Relaxed structures from a DFT study of these cases:
- a Ge dangling bond (backed by two Ge and one Si) with added OH near the interface of SiO2 on relaxed Si0.25Ge0.75(001)
- a Ge dangling bond (backed by two Ge and one Si) near the interface of SiO2 on relaxed Si0.25Ge0.75(001)

They can include metastable forms and reference structures, such as a clean host or a free molecule. Learned potentials proposed many of the starting structures, and made any amorphous part.

A periodic cell (Ge70H4O73Si66), relaxed in r2SCAN:
213
Lattice="11.2212 0 0 0 11.2212 0 0.0683 0.5976 30.4881" pbc="T T T"
O 10.542 5.573 0.083
O 11.164 0.305 0.36
O 3.634 11.172 0.44
Ge 6.708 1.211 0.488
Ge 1.63 7.338 0.505
O 5.526 9.38 0.466
Si 4.802 4.825 0.712
Si 6.68 6.393 0.718
Si 0.991 1.485 0.81
Si 10.095 10.373 0.833
Si 9.627 4.495 0.89
Si 5.91 8.393 1.709
Si 2.795 0.385 1.81
Ge 5.688 2.949 1.926
Ge 2.922 5.794 1.894
Ge 8.351 0.196 2.026
Ge 0.092 8.638 1.97
Ge 11.061 3.04 2.098
Ge 8.311 5.76 2.321
Ge 4.192 1.612 3.328
Ge 1.459 4.401 3.345
Ge 4.307 7.288 3.269
Ge 7.066 9.825 3.331
Ge 1.598 10.029 3.297
Ge 9.86 7.276 3.435
Ge 9.72 1.601 3.512
Ge 7.018 4.205 3.591
Ge 0.051 0.14 4.735
Si 2.921 8.631 4.74
Ge 5.6 11.312 4.689
Si 2.84 3.005 4.76
Ge 0.035 5.789 4.782
Ge 5.571 5.762 4.784
Si 8.485 8.62 4.839
Si 8.445 2.947 4.984
Ge 1.445 1.595 6.133
Ge 1.482 7.23 6.121
Ge 7.064 7.175 6.147
Ge 7.006 1.494 6.188
Si 4.183 4.374 6.17
Si 9.866 4.384 6.204
Si 4.237 9.979 6.154
Si 9.871 9.988 6.171
Ge 2.853 0.16 7.546
Ge 5.597 2.968 7.549
Ge 5.637 8.6 7.542
Ge 0.036 2.985 7.568
Ge 2.826 5.779 7.562
Ge 8.463 5.77 7.578
Ge 0.039 8.601 7.559
Ge 8.473 11.351 7.579
Ge 4.211 1.585 9.008
Ge 9.848 1.58 8.993
Ge 7.056 4.338 8.984
Ge 1.444 4.365 9.002
Ge 4.228 7.201 8.977
Ge 9.838 7.202 9.002
Ge 1.461 9.977 9.001
Ge 7.06 9.958 8.997
Si 2.849 3 10.397
Si 8.474 2.973 10.381
Ge 11.219 5.744 10.401
Ge 5.615 5.756 10.375
Si 2.862 8.589 10.392
Si 8.44 8.593 10.391
Ge 0.03 11.378 10.414
Ge 5.643 11.382 10.401
Si 9.811 9.965 11.74
Ge 1.468 1.615 11.795
Ge 7.087 1.603 11.788
Si 9.824 4.332 11.777
Si 4.217 4.371 11.766
Ge 1.454 7.16 11.756
Ge 7.034 7.185 11.765
Si 4.243 9.967 11.755
Ge 8.425 5.727 13.141
Ge 11.184 8.546 13.087
Ge 2.91 11.391 13.149
Ge 11.245 3.011 13.215
Ge 5.66 3.058 13.159
Ge 2.828 5.719 13.202
Ge 5.592 8.575 13.185
Ge 8.488 11.369 13.183
Ge 1.393 9.962 14.415
Ge 9.837 7.09 14.55
Ge 4.342 1.611 14.577
Ge 9.845 1.605 14.634
Ge 4.143 7.19 14.631
Ge 7.088 9.923 14.576
Ge 1.45 4.344 14.727
Ge 7.001 4.465 14.681
Si 8.51 8.527 15.927
Si 2.667 8.599 15.913
Si 2.887 2.876 16.047
Si 8.431 3.026 15.984
Ge 0.085 11.35 15.952
Ge 5.759 11.369 15.994
Ge 11.243 5.82 16.134
Ge 5.566 5.924 16.141
Ge 3.773 10.372 17.028
Si 2.043 0.862 17.125
Si 10.312 9.51 17.103
Si 7.218 1.554 17.333
Si 0.84 7.838 17.252
Si 4.269 4.302 17.386
Si 7.061 7.392 17.427
Ge 9.904 4.213 17.489
H 10.923 3.169 17.972
O 8.427 0.901 18.27
O 7.739 6.28 18.395
Si 5.557 2.673 18.543
O 3.305 5.087 18.508
O 6.492 8.555 18.457
H 3.974 10.017 18.498
O 9.889 9.93 18.644
O 1.866 0.807 18.787
O 1.033 7.717 18.903
O 4.372 1.617 18.983
Si 8.887 5.513 19.231
Si 9.012 11.082 19.365
Si 2.932 1.595 19.721
O 0.897 5.234 19.663
O 2.276 3.05 19.849
Si 2.386 4.633 19.766
O 9.95 6.626 19.771
O 6.245 3.177 19.923
Si 0.331 6.722 19.971
Si 6.656 9.167 19.951
O 7.708 10.387 20.038
O 9.98 0.616 20.446
O 8.165 4.844 20.53
O 5.212 9.699 20.495
Si 6.718 4.274 20.991
O 5.586 5.429 21.034
O 7.151 8.013 20.997
O 3.187 1.004 21.187
O 2.988 5.123 21.172
O 3.97 7.514 21.264
O 0.671 7.183 21.478
Si 4.23 5.981 21.705
Si 4.42 8.995 21.732
Si 10.558 11.465 21.924
O 10.045 9.952 22.149
O 3.127 9.831 22.198
O 0.946 11.452 22.182
O 6.85 3.512 22.397
Si 2.555 11.345 22.374
Si 6.937 7.991 22.607
O 5.537 8.781 22.917
O 9.893 1.242 23
Si 0.512 6.925 23.061
O 6.897 6.473 23.151
O 4.235 5.837 23.316
O 11.024 5.508 23.37
O 8.149 8.673 23.381
Si 9.665 9.155 23.49
O 10.766 8.021 23.727
O 3.092 0.647 23.81
O 1.941 7.006 23.795
Si 6.567 3.059 23.915
O 5.178 2.255 24.06
O 7.705 1.997 24.348
Si 9.318 1.966 24.322
O 9.814 3.479 24.29
Si 3.214 6.308 24.485
Si 10.127 5.005 24.618
Si 7.176 5.933 24.659
O 6.582 4.426 24.809
O 8.779 5.87 24.832
O 9.666 10.102 24.764
Si 4.077 1.389 24.865
O 2.794 5.008 25.333
O 3.928 7.391 25.444
O 9.837 1.255 25.684
O 3.174 2.431 25.7
O 6.525 7.002 25.701
O 4.769 11.588 25.934
O 10.963 5.102 25.99
Si 10.239 10.94 25.977
O 0.634 10.791 26.083
Si 3.205 3.877 26.4
Si 5.189 7.598 26.439
O 5.224 9.166 26.863
O 4.641 4.188 27.067
Si 4.532 10.6 27.212
O 9.608 10.343 27.344
O 2.919 10.462 27.386
Si 1.43 11.047 27.473
O 2.164 3.857 27.61
Si 10.709 5.063 27.576
O 1.302 1.39 27.799
O 5.006 6.712 27.78
O 9.209 5.578 27.926
O 10.922 3.555 28.166
Si 5.226 5.163 28.212
O 0.557 6.091 28.24
O 6.787 4.754 28.335
Si 1.165 2.877 28.39
O 0.668 10.217 28.648
O 5.069 11.188 28.64
Si 10.312 9.768 28.68
O 10.332 8.166 28.828
Si 8.059 5.433 29.054
Si 0.148 7.073 29.465
O 4.506 4.97 29.648
O 7.532 6.838 29.721
H 2.557 9.58 29.66
H 7.496 2.362 29.755
O 1.572 2.841 29.944
O 9.518 10.4 29.928
O 8.661 4.483 30.242
O 2.963 9.02 30.332
Si 5.151 11.378 30.277

A periodic cell (Ge70H4O73Si66, charge -1, net moment 1 μB), relaxed in r2SCAN:
213
Lattice="11.2212 0 0 0 11.2212 0 0.0683 0.5976 30.4881" pbc="T T T"
O 10.501 5.564 0.078
O 11.124 0.302 0.351
O 3.601 11.158 0.434
Ge 6.679 1.197 0.504
Ge 1.598 7.327 0.527
O 5.496 9.364 0.471
Si 4.776 4.815 0.721
Si 6.653 6.38 0.719
Si 0.958 1.472 0.816
Si 10.065 10.364 0.843
Si 9.599 4.483 0.9
Si 5.891 8.376 1.715
Si 2.761 0.373 1.809
Ge 5.656 2.939 1.933
Ge 2.896 5.78 1.905
Ge 8.324 0.181 2.039
Ge 0.065 8.636 1.982
Ge 11.033 3.028 2.106
Ge 8.279 5.748 2.327
Ge 4.154 1.602 3.329
Ge 4.286 7.276 3.275
Ge 7.034 9.808 3.34
Ge 1.577 10.024 3.305
Ge 1.429 4.39 3.356
Ge 9.828 7.268 3.443
Ge 9.692 1.589 3.525
Ge 6.987 4.191 3.6
Ge 0.027 0.131 4.747
Si 2.902 8.623 4.747
Ge 5.576 11.311 4.688
Si 2.812 2.997 4.766
Ge 0.01 5.783 4.787
Ge 5.546 5.751 4.796
Si 8.455 8.612 4.848
Si 8.418 2.938 4.996
Ge 1.42 1.59 6.144
Ge 1.457 7.226 6.125
Ge 6.977 1.485 6.199
Si 4.154 4.364 6.179
Si 9.843 4.376 6.212
Ge 7.038 7.166 6.159
Si 4.219 9.975 6.159
Si 9.84 9.981 6.179
Ge 5.619 8.601 7.546
Ge 2.831 0.152 7.555
Ge 0.016 2.986 7.577
Ge 5.57 2.964 7.561
Ge 2.806 5.779 7.563
Ge 8.443 5.762 7.589
Ge 11.233 8.595 7.569
Ge 8.453 11.351 7.583
Ge 4.185 1.581 9.021
Ge 9.825 1.576 9.001
Ge 7.033 4.333 8.997
Ge 1.425 4.367 9.011
Ge 4.208 7.2 8.981
Ge 9.813 7.198 9.017
Ge 1.438 9.97 9.012
Ge 7.041 9.959 9.005
Si 2.829 3.001 10.409
Si 8.455 2.972 10.391
Ge 11.201 5.747 10.414
Ge 5.596 5.757 10.384
Si 2.846 8.589 10.399
Si 8.419 8.594 10.404
Ge 5.625 11.382 10.412
Ge 11.235 11.38 10.42
Si 9.799 9.965 11.748
Ge 1.446 1.616 11.806
Ge 7.066 1.605 11.802
Si 9.8 4.339 11.785
Si 4.201 4.369 11.779
Ge 1.441 7.163 11.767
Ge 7.014 7.186 11.776
Si 4.22 9.97 11.764
Ge 11.168 8.548 13.099
Ge 11.226 3.019 13.221
Ge 5.646 3.066 13.178
Ge 2.816 5.721 13.212
Ge 8.406 5.731 13.156
Ge 5.574 8.581 13.194
Ge 2.897 11.402 13.153
Ge 8.477 11.374 13.189
Ge 1.379 9.971 14.425
Ge 4.327 1.615 14.593
Ge 9.83 1.613 14.645
Ge 9.822 7.093 14.567
Ge 4.125 7.198 14.643
Ge 7.076 9.928 14.585
Ge 1.436 4.348 14.735
Ge 6.982 4.471 14.708
Si 8.5 8.532 15.938
Si 2.647 8.605 15.926
Si 8.413 3.03 15.998
Ge 0.07 11.356 15.966
Ge 5.753 11.376 16.006
Si 2.874 2.885 16.058
Ge 11.231 5.829 16.146
Ge 5.551 5.936 16.155
Ge 3.761 10.38 17.035
Si 2.031 0.87 17.134
Si 10.299 9.512 17.113
Si 7.207 1.555 17.348
Si 0.82 7.845 17.265
Si 4.252 4.312 17.395
Si 7.046 7.408 17.437
Ge 9.89 4.219 17.498
H 10.9 3.18 18.011
O 8.423 0.925 18.303
O 7.717 6.298 18.418
Si 5.544 2.682 18.539
O 3.291 5.098 18.529
O 6.486 8.574 18.476
H 3.956 10.027 18.508
O 9.877 9.937 18.658
O 1.853 0.818 18.801
O 1.022 7.727 18.921
O 4.362 1.628 19
Si 8.872 5.523 19.236
Si 9.007 11.092 19.378
Si 2.921 1.603 19.73
O 0.881 5.241 19.687
Si 2.371 4.641 19.781
O 9.934 6.633 19.79
O 2.264 3.057 19.878
O 6.233 3.187 19.923
Si 0.315 6.731 19.981
Si 6.652 9.181 19.966
O 7.707 10.398 20.066
O 9.979 0.619 20.465
O 8.153 4.853 20.542
O 5.21 9.711 20.518
Si 6.707 4.278 20.992
O 5.572 5.432 21.049
O 7.141 8.021 21.013
O 3.175 1.006 21.198
O 2.97 5.133 21.192
O 3.965 7.519 21.279
O 0.652 7.195 21.492
Si 4.217 5.984 21.716
Si 4.415 8.999 21.746
Si 10.552 11.464 21.938
O 3.119 9.831 22.213
O 10.036 9.952 22.167
O 0.938 11.447 22.202
O 6.836 3.511 22.4
Si 2.548 11.346 22.382
Si 6.925 7.992 22.619
O 5.527 8.783 22.936
O 9.889 1.24 23.018
Si 0.497 6.929 23.072
O 6.883 6.474 23.161
O 4.223 5.84 23.33
O 11.009 5.511 23.38
O 8.138 8.668 23.398
Si 9.652 9.155 23.506
O 3.084 0.645 23.821
O 1.926 7.008 23.806
O 10.754 8.024 23.75
Si 6.556 3.059 23.917
O 5.168 2.254 24.068
Si 9.307 1.967 24.332
O 9.799 3.481 24.299
O 7.694 1.996 24.351
Si 3.197 6.305 24.496
Si 10.113 5.007 24.627
Si 7.161 5.932 24.667
O 6.572 4.423 24.814
O 8.764 5.872 24.841
O 9.642 10.107 24.777
Si 4.068 1.387 24.876
O 2.769 5.003 25.337
O 3.909 7.382 25.461
O 9.819 1.258 25.699
O 3.162 2.43 25.705
O 6.508 6.997 25.71
O 4.76 11.588 25.944
O 10.949 5.104 25.998
Si 10.22 10.942 25.99
O 0.614 10.789 26.087
Si 3.186 3.876 26.407
Si 5.173 7.593 26.451
O 5.21 9.163 26.865
O 4.623 4.195 27.065
Si 4.515 10.594 27.22
O 9.59 10.343 27.355
O 2.901 10.454 27.375
Si 1.414 11.04 27.477
O 2.148 3.85 27.618
Si 10.69 5.055 27.584
O 1.294 1.384 27.801
O 4.995 6.71 27.794
O 9.187 5.562 27.927
O 10.904 3.541 28.159
Si 5.208 5.157 28.222
O 6.768 4.741 28.335
O 0.538 6.078 28.253
Si 1.148 2.869 28.397
O 5.046 11.179 28.647
Si 10.295 9.759 28.69
O 0.65 10.215 28.652
O 10.319 8.157 28.817
Si 8.039 5.418 29.061
Si 0.127 7.065 29.476
O 4.483 4.958 29.651
O 7.51 6.823 29.719
H 2.505 9.613 29.726
H 7.462 2.339 29.762
O 9.495 10.381 29.935
O 1.544 2.833 29.95
O 8.639 4.465 30.245
O 2.931 9.003 30.338
Si 5.126 11.365 30.289

A periodic cell (Ge70H4O73Si66, charge -1, net moment 1 μB), relaxed in r2SCAN:
213
Lattice="11.2212 0 0 0 11.2212 0 0.0683 0.5976 30.4881" pbc="T T T"
O 10.513 5.561 0.077
H 3.634 8.478 0.094
O 11.106 0.324 0.329
O 3.581 11.198 0.428
Ge 6.68 1.166 0.504
Ge 1.628 7.337 0.454
O 5.315 9.312 0.498
Si 4.776 4.806 0.712
Si 6.655 6.376 0.706
Si 0.941 1.485 0.807
Si 10.072 10.364 0.819
Si 9.6 4.488 0.893
Si 5.896 8.365 1.73
Si 2.743 0.396 1.808
Ge 5.659 2.928 1.923
Ge 2.888 5.78 1.882
Ge 0.102 8.645 1.94
Ge 8.339 0.173 2.035
Ge 11.025 3.035 2.107
Ge 8.28 5.755 2.319
Ge 4.149 1.61 3.326
Ge 1.429 4.393 3.349
Ge 4.289 7.255 3.275
Ge 7.034 9.817 3.332
Ge 1.583 10.027 3.297
Ge 9.849 7.279 3.41
Ge 9.694 1.589 3.523
Ge 6.994 4.185 3.588
Ge 0.028 0.128 4.741
Ge 5.572 0.096 4.681
Si 2.909 8.621 4.737
Si 2.811 3.002 4.764
Ge 5.55 5.736 4.793
Ge 0.011 5.79 4.774
Si 8.462 8.608 4.826
Si 8.42 2.937 4.992
Ge 1.421 1.588 6.137
Ge 1.459 7.227 6.116
Ge 7.045 7.163 6.144
Ge 6.977 1.485 6.195
Si 4.154 4.361 6.18
Si 9.846 4.379 6.202
Si 4.223 9.973 6.151
Si 9.838 9.979 6.169
Ge 2.833 0.15 7.547
Ge 5.626 8.599 7.535
Ge 0.018 2.987 7.568
Ge 5.57 2.961 7.559
Ge 2.807 5.781 7.558
Ge 8.444 5.761 7.581
Ge 11.232 8.595 7.56
Ge 8.455 11.349 7.576
Ge 4.186 1.578 9.017
Ge 9.827 1.576 8.993
Ge 7.034 4.333 8.99
Ge 1.427 4.366 9.005
Ge 4.213 7.201 8.973
Ge 9.814 7.197 9.01
Ge 1.438 9.97 9.004
Ge 7.044 9.956 8.998
Si 2.83 2.999 10.403
Si 8.457 2.97 10.384
Ge 11.202 5.745 10.406
Ge 5.598 5.757 10.378
Si 2.847 8.588 10.391
Si 8.422 8.592 10.397
Ge 5.626 11.379 10.406
Ge 11.236 11.38 10.413
Si 9.801 9.964 11.741
Ge 1.447 1.615 11.801
Ge 7.068 1.603 11.795
Si 9.801 4.337 11.779
Si 4.202 4.368 11.773
Ge 1.442 7.161 11.759
Ge 7.016 7.184 11.771
Si 4.221 9.968 11.759
Ge 11.17 8.547 13.092
Ge 2.898 11.399 13.149
Ge 11.226 3.017 13.216
Ge 5.647 3.064 13.17
Ge 2.817 5.719 13.206
Ge 8.408 5.729 13.15
Ge 5.574 8.578 13.188
Ge 8.478 11.372 13.183
Ge 1.38 9.968 14.42
Ge 4.328 1.613 14.587
Ge 9.83 1.61 14.64
Ge 9.823 7.091 14.56
Ge 4.126 7.195 14.637
Ge 7.077 9.925 14.578
Ge 1.436 4.346 14.73
Ge 6.984 4.469 14.7
Si 8.501 8.529 15.932
Si 2.647 8.602 15.921
Si 8.413 3.027 15.993
Ge 0.071 11.354 15.961
Ge 5.754 11.373 16
Si 2.874 2.881 16.052
Ge 11.231 5.827 16.142
Ge 5.551 5.932 16.149
Ge 3.762 10.377 17.03
Si 2.032 0.866 17.13
Si 10.299 9.511 17.108
Si 7.207 1.552 17.343
Si 0.821 7.843 17.261
Si 4.251 4.309 17.389
Si 7.046 7.403 17.432
Ge 9.889 4.217 17.495
H 10.901 3.177 18.002
O 8.422 0.921 18.299
O 7.718 6.293 18.411
Si 5.543 2.678 18.535
O 3.289 5.094 18.521
O 6.485 8.569 18.47
H 3.959 10.025 18.502
O 9.876 9.935 18.653
O 1.855 0.812 18.796
O 1.021 7.725 18.917
O 4.361 1.626 18.998
Si 8.871 5.519 19.234
Si 9.005 11.089 19.375
Si 2.92 1.6 19.728
O 0.88 5.238 19.677
Si 2.369 4.637 19.774
O 9.933 6.631 19.784
O 2.26 3.054 19.868
O 6.236 3.188 19.914
Si 0.314 6.728 19.977
Si 6.651 9.176 19.961
O 7.704 10.394 20.059
O 9.978 0.614 20.462
O 8.151 4.852 20.54
O 5.207 9.706 20.51
Si 6.703 4.277 20.988
O 5.569 5.432 21.038
O 7.139 8.017 21.007
O 3.172 1.006 21.197
O 2.968 5.128 21.184
O 3.96 7.516 21.271
O 0.652 7.186 21.488
Si 4.214 5.981 21.71
Si 4.412 8.995 21.739
Si 10.55 11.457 21.937
O 3.115 9.827 22.202
O 10.039 9.943 22.159
O 0.936 11.446 22.2
O 6.822 3.509 22.394
Si 2.546 11.342 22.382
Si 6.923 7.989 22.614
O 5.524 8.779 22.929
O 9.883 1.23 23.016
Si 0.493 6.919 23.068
O 6.88 6.47 23.155
O 4.221 5.835 23.322
O 11.001 5.501 23.37
O 8.137 8.666 23.392
Si 9.652 9.15 23.5
O 10.75 8.014 23.744
O 3.088 0.631 23.821
O 1.921 6.993 23.803
Si 6.544 3.055 23.911
O 5.156 2.252 24.068
O 7.681 1.988 24.337
Si 9.293 1.957 24.329
O 9.786 3.472 24.29
Si 3.195 6.292 24.491
Si 10.106 4.997 24.618
Si 7.157 5.928 24.662
O 6.566 4.419 24.808
O 8.76 5.865 24.834
O 9.647 10.106 24.766
Si 4.068 1.373 24.881
O 2.771 4.985 25.326
O 3.905 7.367 25.46
O 9.791 1.252 25.701
O 3.155 2.412 25.709
O 6.503 6.992 25.705
O 4.774 11.582 25.947
O 10.945 5.089 25.987
Si 10.202 10.938 25.995
O 0.592 10.803 26.106
Si 3.182 3.86 26.402
Si 5.168 7.584 26.449
O 5.204 9.152 26.867
O 4.62 4.181 27.06
Si 4.495 10.581 27.215
O 9.547 10.322 27.343
O 2.887 10.452 27.32
Si 1.405 11.021 27.5
O 2.143 3.845 27.612
Si 10.686 5.041 27.573
O 1.309 1.369 27.836
O 4.999 6.696 27.79
O 9.181 5.544 27.917
O 10.903 3.529 28.151
Si 5.206 5.143 28.215
O 0.526 6.075 28.237
O 6.764 4.723 28.337
Si 1.149 2.862 28.398
O 0.606 10.206 28.648
Si 10.265 9.75 28.677
O 5.027 11.158 28.653
O 10.287 8.146 28.82
Si 8.037 5.404 29.053
Si 0.117 7.064 29.458
O 4.479 4.947 29.645
H 7.439 2.302 29.745
O 7.51 6.813 29.708
O 9.47 10.377 29.929
O 1.538 2.861 29.956
O 2.892 8.944 30.076
O 8.641 4.46 30.242
Si 5.092 11.362 30.288

A periodic cell (Ge70H4O73Si66, charge -2), relaxed in r2SCAN:
213
Lattice="11.2212 0 0 0 11.2212 0 0.0683 0.5976 30.4881" pbc="T T T"
H 2.812 9.265 0.038
O 10.502 5.542 0.06
O 11.101 0.301 0.328
O 5.515 9.333 0.444
O 3.571 11.036 0.444
Ge 6.658 1.186 0.514
Ge 1.589 7.334 0.512
Si 4.766 4.804 0.722
Si 6.652 6.354 0.701
Si 0.951 1.451 0.809
Si 10.052 10.356 0.831
Si 9.606 4.463 0.892
Si 5.9 8.343 1.699
Si 2.745 0.352 1.816
Ge 5.642 2.933 1.933
Ge 2.872 5.764 1.89
Ge 8.314 0.161 2.039
Ge 0.069 8.642 1.968
Ge 11.033 3.007 2.104
Ge 8.277 5.728 2.312
Ge 4.145 1.585 3.322
Ge 4.278 7.256 3.253
Ge 7.024 9.78 3.33
Ge 1.57 10.017 3.314
Ge 1.428 4.369 3.355
Ge 9.831 7.253 3.426
Ge 9.682 1.574 3.522
Ge 6.982 4.176 3.596
Si 2.907 8.606 4.74
Ge 5.58 11.3 4.673
Ge 0.013 0.119 4.755
Si 2.807 2.978 4.762
Ge 5.538 5.739 4.787
Ge 0.013 5.769 4.775
Si 8.45 8.594 4.836
Si 8.413 2.926 4.995
Ge 1.416 1.575 6.145
Ge 1.454 7.215 6.116
Si 4.224 9.963 6.149
Ge 6.971 1.469 6.197
Si 4.149 4.347 6.172
Si 9.845 4.363 6.206
Ge 7.036 7.15 6.153
Si 9.826 9.963 6.177
Ge 2.809 5.771 7.55
Ge 5.627 8.595 7.535
Ge 0.018 2.98 7.574
Ge 5.567 2.954 7.559
Ge 8.444 5.748 7.585
Ge 11.226 8.581 7.566
Ge 8.453 11.341 7.577
Ge 2.833 11.355 7.551
Ge 4.182 1.571 9.02
Ge 9.824 1.566 8.996
Ge 7.032 4.322 8.995
Ge 1.43 4.363 9.008
Ge 4.213 7.192 8.971
Ge 9.808 7.187 9.02
Ge 1.437 9.955 9.01
Ge 7.043 9.951 9.002
Si 2.83 2.995 10.409
Si 8.458 2.962 10.388
Ge 5.599 5.75 10.381
Ge 11.204 5.742 10.413
Si 2.851 8.579 10.394
Si 8.42 8.588 10.405
Ge 5.626 11.376 10.411
Ge 11.241 11.374 10.414
Si 9.808 9.957 11.745
Ge 1.445 1.61 11.804
Ge 7.066 1.6 11.804
Si 9.798 4.337 11.781
Si 4.207 4.36 11.779
Ge 1.447 7.157 11.766
Ge 7.015 7.179 11.776
Si 4.218 9.965 11.762
Ge 11.174 8.542 13.101
Ge 2.904 11.403 13.146
Ge 11.228 3.019 13.216
Ge 5.653 3.065 13.183
Ge 2.825 5.715 13.211
Ge 8.408 5.725 13.159
Ge 5.576 8.578 13.192
Ge 8.486 11.372 13.184
Ge 1.384 9.97 14.424
Ge 4.331 1.61 14.596
Ge 9.836 1.613 14.645
Ge 9.827 7.088 14.572
Ge 4.129 7.197 14.644
Ge 7.085 9.924 14.582
Ge 1.442 4.344 14.733
Ge 6.984 4.468 14.721
Si 8.511 8.528 15.937
Si 2.647 8.601 15.929
Si 8.415 3.025 16.002
Ge 0.074 11.354 15.97
Ge 5.766 11.375 16.007
Si 2.881 2.884 16.058
Ge 11.238 5.829 16.15
Ge 5.556 5.938 16.157
Ge 3.769 10.379 17.031
Si 2.039 0.868 17.133
Si 10.306 9.507 17.112
Si 0.82 7.844 17.268
Si 7.217 1.547 17.353
Si 4.255 4.312 17.392
Si 7.051 7.413 17.437
Ge 9.896 4.217 17.499
H 10.898 3.18 18.034
O 8.437 0.938 18.324
O 7.719 6.305 18.427
Si 5.55 2.682 18.524
O 3.297 5.1 18.537
O 6.499 8.582 18.483
H 3.961 10.029 18.507
O 9.884 9.935 18.662
O 1.862 0.817 18.804
O 1.03 7.729 18.93
O 4.371 1.631 19.006
Si 8.877 5.524 19.234
Si 9.02 11.092 19.382
Si 2.929 1.603 19.729
O 0.886 5.239 19.695
Si 2.376 4.638 19.783
O 9.938 6.631 19.799
O 2.269 3.055 19.889
O 6.242 3.193 19.909
Si 0.319 6.731 19.983
Si 6.668 9.184 19.971
O 7.724 10.398 20.081
O 9.996 0.612 20.473
O 8.159 4.856 20.547
O 5.225 9.713 20.529
Si 6.712 4.276 20.984
O 7.15 8.019 21.017
O 5.578 5.43 21.051
O 3.182 1.002 21.199
O 2.973 5.131 21.197
O 3.974 7.516 21.279
O 0.656 7.192 21.498
Si 4.222 5.98 21.716
Si 4.427 8.994 21.747
Si 10.565 11.451 21.943
O 3.13 9.824 22.213
O 10.049 9.938 22.17
O 0.949 11.435 22.21
O 6.832 3.502 22.391
Si 2.56 11.339 22.382
Si 6.933 7.983 22.62
O 5.535 8.772 22.942
O 9.903 1.226 23.026
Si 0.5 6.92 23.075
O 6.893 6.464 23.161
O 4.23 5.837 23.33
O 11.01 5.501 23.378
O 8.146 8.657 23.401
Si 9.659 9.146 23.509
O 3.096 0.632 23.822
O 1.928 6.994 23.811
O 10.759 8.013 23.76
Si 6.558 3.048 23.908
O 5.172 2.243 24.069
O 7.695 1.983 24.337
Si 9.309 1.954 24.333
O 9.798 3.47 24.295
Si 3.202 6.291 24.498
Si 10.118 4.994 24.627
Si 7.167 5.921 24.667
O 6.579 4.41 24.808
O 8.77 5.86 24.843
O 9.642 10.106 24.773
Si 4.078 1.371 24.88
O 2.775 4.983 25.331
O 3.911 7.364 25.469
O 9.806 1.25 25.707
O 3.168 2.413 25.706
O 6.51 6.984 25.709
O 4.774 11.572 25.944
O 10.959 5.083 25.993
Si 10.21 10.933 25.999
O 0.601 10.784 26.097
Si 3.192 3.859 26.406
Si 5.177 7.577 26.458
O 5.215 9.147 26.866
O 4.63 4.181 27.058
Si 4.505 10.574 27.217
O 9.561 10.324 27.349
O 2.894 10.434 27.328
Si 1.413 11.012 27.489
O 2.156 3.835 27.617
Si 10.698 5.034 27.581
O 1.319 1.363 27.807
O 5.007 6.688 27.796
O 9.189 5.527 27.913
O 10.917 3.519 28.151
Si 5.216 5.135 28.224
O 0.539 6.067 28.243
O 6.773 4.709 28.327
Si 1.16 2.847 28.397
O 0.618 10.21 28.649
O 5.029 11.168 28.643
Si 10.277 9.742 28.684
O 10.303 8.138 28.802
Si 8.046 5.387 29.054
Si 0.125 7.058 29.466
O 4.486 4.932 29.647
O 7.514 6.793 29.7
H 7.425 2.311 29.754
O 9.474 10.36 29.931
O 1.553 2.82 29.951
O 8.649 4.435 30.235
O 2.942 8.939 30.256
Si 5.13 11.341 30.287
